First-principles data

In3SbTe6 (R3m) by HSE06 -> computed electronic band gap 0.00 eV
monoclinic Ir2CoAl3 (C2/m, no. 12), +1.2% [010] uniaxial strain by SevenNet-0 (machine-learned potential) -> energy difference ΔE with respect to the unstrained lattice 0.432 meV atom⁻¹, uniaxial normal stress (compression negative) 0.962 GPa
trigonal Ga2AlN2As (P3m1, no. 156), +3.6% [11-20] uniaxial strain, lateral dimensions fixed by MACE-MPA-0 (machine-learned potential) -> energy difference ΔE with respect to the unstrained lattice 8.079 meV atom⁻¹, uniaxial normal stress (compression negative) 4.929 GPa
cubic Fe15Co (Pm-3m, no. 221), +2% [001] uniaxial strain by PBEsol -> electronic DOS in a window of about ±0.4 eV centered on the Fermi energy 0.842 states/eV per atom, spin polarization near E_F 25.00 %, maximum atom-resolved spin moment 2.347 μ_B, energy difference ΔE with respect to the unstrained lattice 2.618 meV atom⁻¹, uniaxial normal stress (compression negative) 3.617 GPa
trigonal TiMo3CN3 (P3m1, no. 156), -2.25% biaxial strain in (11-20), no Poisson relaxation by r2SCAN -> electronic DOS in a window of about ±0.4 eV centered on the Fermi energy 0.409 states/eV per atom, energy difference ΔE with respect to the unstrained lattice 29.15 meV atom⁻¹, average in-plane stress (σ_xx + σ_yy)/2 (tensile > 0) -21.30 GPa
monoclinic SnSi2O6 (C2, no. 5) by WC -> effective mass of electrons 0.54 m0
rhombohedral Ta5Al2C3 (R-3m, no. 166) by LAK -> electronic DOS in a window of about ±0.2 eV centered on the Fermi energy 0.179 states/eV per atom
trigonal Cd2ZnS2Se (P3m1, no. 156) by SevenNet-l3i5 (machine-learned potential) -> cell volume per atom 25.3 Å^3/atom
Ni2GeSi (P21) by PBE -> E_form -0.27 eV/atom
orthorhombic ordered Hg0.8Mg0.2Te (Imm2, no. 44) by LDA -> cell volume per atom 33.4 Å^3/atom
cubic Ba2ZrTiO6 (Fm-3m, no. 225), at 5 gigapascals by r2SCAN -> cell volume per atom 13.4 Å^3/atom
tetragonal Ca3AsTaO7 (I4mm, no. 107) by PBE+D3(BJ) -> cell volume per atom 13.7 Å^3/atom
BiOF (R-3m), -3.6% biaxial strain in the (0001) plane, other dimensions held by HSE06@PBE -> computed minimum vertical band gap 4.403 eV [experiment: unstrained BiOF (matlockite (PbFCl) type, P4/nmm): band gap 3.6 eV]
orthorhombic LaLu2AlO6 (Pmn2_1, no. 31) by MACE-MPA-0 (machine-learned potential) -> Hill shear modulus 50.06 GPa, modulus of elasticity (Hill average) 132.2 GPa, ν_VRH 0.321, longitudinal sound velocity v_l (polycrystalline) 4.989 km/s, polycrystalline transverse sound velocity 2.562 km/s, Debye temperature Θ_D from the average sound velocity 360.4 K
marcasite-type RuP2 (Pnnm) by r2SCAN (remark: without LO-TO splitting) -> maximum zone-center phonon frequency (no LO-TO splitting) 506 cm^-1
trigonal Au3Ag2Cu2Al2 (P3m1, no. 156) by PBEsol -> lattice parameter a 4.383 Å, lattice parameter c 8.218 Å, volumetric mass density 12.00 g cm⁻³, mean nearest-neighbor separation 2.628 Å, min. Cu–1NN distance 2.537 Å, maximum first-shell Cu–neighbour separation r_max 3.177 Å